Calculated properties

Compound  Symmetry  Case  Functional  Remark  m$_e$* [m₀]
Mg$_2$Zn$_4$Se$_4$TeS  Cm, monoclinic  -  PBEsol  -  0.13
MgBi$_2$Te$_4$  R$\bar{3}$m, rhombohedral  -  r²SCAN+rVV10  doubtful  0.16
Zn4SSe2Te  Amm2  -  PBEsol+D3(BJ)  -  0.10
Ga$_2$Al$_3$As$_2$Sb$_3$  R3m, rhombohedral  -  TASK  -  0.10
Cs2CaI3Cl  Immm  -  WC  -  0.71
KMgSbBr$_4$Cl$_2$  C2, monoclinic  -  WC  doubtful  1.06
Rb$_6$TeSF$_2$  Fm$\bar{3}$m, cubic  -  HLE17  -  0.35
BiTe$_2$  C2/m, monoclinic  nanosheet, 1L  PBEsol+D3(BJ)  -  0.19
Zn2GaNO2  Cmc21  -  r2SCAN  -  0.18
CdIn$_2$GeN$_4$  I$\bar{4}$2m, tetragonal  -  HSE06  -  0.11
Mg$_2$CdZn$_5$O$_8$  Pm, monoclinic  -  AM05  -  0.18
CaOBr  C2/m, monoclinic  nanosheet, 3-layer slab  r2SCAN  doubtful  0.90
BiNbO$_4$ (bismuth orthoniobate)  Cmc2$_1$, orthorhombic  -  PBEsol  doubtful  0.78
4H-AgI  P63mc  sheet, 3 layers  r2SCAN  -  0.29
Hf$_3$Pt$_2$Se$_{10}$  C2/m, monoclinic  nanosheet, 2-layer slab  vdW-DF-C09  -  0.68
cubic CsPbBr3  Pm-3m  -  HSE06  -  0.22
CaAlGaB$_2$O$_7$  R3c, rhombohedral  -  BEEF-vdW  -  0.58
GeGaSbSe  P3m1, trigonal  -  HSE06+D3  doubtful: the cells may differ in a second way, such as a distortion that only some of them made, so their differences needn't come from the stated change  0.15
LiCu$_2$TaSeS$_3$  Cm, monoclinic  -  HSE06  -  1.02
ZrTeS4  P2/m  sheet, 2 layers  HISS+SOC  doubtful: the k-points may have missed a band edge, or a crossing of bands  0.31
H$_6$SeSBr$_2$  R3m, rhombohedral  -  PBEsol+D3  doubtful: it relaxed to a cell whose proportions differ from the given one's by over 8%  0.45
B$_5$PAs$_3$Sb  R3m, rhombohedral  -  r2SCAN  -  0.31
Zn$_2$MnNbO$_6$  P1, triclinic  -  r2SCAN  doubtful  1.06
Sb$_2$SSe$_2$  R3m, rhombohedral  -  LDA  -  0.19
LaY$_3$Zr$_4$O$_{14}$  R$\bar{3}$m, rhombohedral  -  PBEsol  -  0.73
CaZrNb$_2$O$_8$  I$\bar{4}$m2, tetragonal  -  PBEsol  -  0.82
InGa$_2$AlO$_6$  R$\bar{3}$, rhombohedral  -  PBEsol  -  0.26
Fr$_4$RbBr$_5$  Immm, orthorhombic  -  PBEsol  -  0.33
RbBa2TaO5  Immm  -  r²SCAN-L  doubtful  1.37
MgHgZn$_2$Se$_3$S  Cm, monoclinic  -  r2SCAN  -  0.13
PbCl$_2$F  I4/mmm, tetragonal  -  r2SCAN  -  0.28
SrYAuSe$_3$  P2$_1$/m, monoclinic  -  GAM  -  0.27